single W adatom on one pseudomorphic layer of Ru grown on Ir(111) by transition-state theory on PBEsol with r²SCAN+rVV10's prefactor (remark: not checked against measurements; the added element's arrangement is assumed) -> rate per path of hopping in the easiest direction (25 °C) 37 s⁻¹, rate per path of hopping in the easiest direction (100 °C) 5500 s⁻¹, rate per path of hopping in the easiest direction (250 °C) 1.6e+06 s⁻¹, rate per path of hopping in the easiest direction (400 °C) 3.8e+07 s⁻¹
Er-doped polar orthorhombic Hf0.5Zr0.5O2 (Pca2₁) with Er on 6.25% of cation sites and charge-compensating vacancies on 1.56% of O sites, epitaxial constraint: polar phase (111), biaxial strain +2%, orientation of lowest energy for this phase, 1 SQS, Hf15Zr15Er2O63 by r²SCAN+rVV10 -> effective coordination number of Er 6.3, mean bond length of Er 2.264 Å, effective coordination number of Hf 6.6, mean bond length of Hf 2.141 Å, effective coordination number of Zr 6.5, mean bond length of Zr 2.149 Å
MoP (P-6m2, hexagonal), Ni impurity, chemical-potential range limited by precipitation of the pure elements or by vacancies forming spontaneously, without other compounds as competing phases by PBEsol on r²SCAN geometries (remark: the same calculation in r2SCAN missed its lab check; this route is in doubt) -> equilibrium activation energy of diffusion by P vacancies, from its most stable site (Mo-rich) 3.54 eV, equilibrium activation energy of diffusion by P vacancies, from its most stable site (P-rich) 7.62 eV
beta-Ga2O3 (C2/m, monoclinic), Hf_Ga-Be_Ga associate, charge +1, spin 1/2, on the Ga site with 4 O at a mean 1.84 Å and the Ga site with 6 O at a mean 2.00 Å, about C1 symmetry, nucleus: Ga with 6 O at 1.91 to 2.11 Å, 2.11 Å from the atom with the most spin by PBEsol on HSE06 geometries (remark: the isotropic part lacks core polarization) -> isotropic ⁶⁹Ga hyperfine coupling a -49.6 MHz, axial ⁶⁹Ga hyperfine coupling b (A∥ = a + 2b) -0.91 MHz
amorphous Ga-Zn oxide (Ga:Zn = 1:1), O atom (neighbours Ga at 1.80 Å (which has 4 O), Zn at 1.91 Å (4 O), Zn at 1.91 Å (4 O); 3.32 Å from the defect) at an O vacancy (charge +2; the missing O was bonded to 1 Ga and 2 Zn; nearest metals Zn at 2.5 Å, Zn at 2.5 Å, Ga at 2.8 Å, Ga at 3.1 Å and Ga at 3.4 Å), 1 eV broadening, energy scale calibrated to ZnO's measured peak by LAK with a full core hole on r²SCAN geometries (remark: such values missed their lab check; a learned potential made the glass; includes a lasting rearrangement of the glass) -> onset of the O K-edge absorption (where the cross-section reaches 0.25 Mb) 532.04 eV, centroid of the O K-edge absorption (over 528 to 548 eV) 538.50 eV, peak energy of the O K-edge absorption (1st of 3 peaks) 534.9 eV, peak energy of the O K-edge absorption (2nd of 3 peaks) 537.5 eV, peak energy of the O K-edge absorption (3rd of 3 peaks) 543.0 eV
α-Al2O3 (R-3c), C on Al's site next to C on Al's site, charge +4, Ci symmetry, local vibrational mode: the highest of 6, shared by the defect's C and C by DFT-r2SCAN (remark: its lab check passed, but had no case like this) -> isotope shift of the harmonic wavenumber (¹³C in place of ¹²C at both of the defect's C) -42.1 cm-1
Al2Au (Fm-3m, cubic), point defect Be_Au by DFT-r2SCAN (remark: not checked against measurements) -> solution energy (against bulk Be and bulk Au) 1.74 eV
lithium and gallium co-doped zinc blende ZnO, 16.7 at.% Li and 16.7 at.% Ga on the cation sublattice, 0 GPa, Zn32Li8Ga8O48 quasirandom supercell, single configuration by DFT-r2SCAN (remark: not checked against measurements) -> energy relative to the wurtzite phase -1.4 meV per formula unit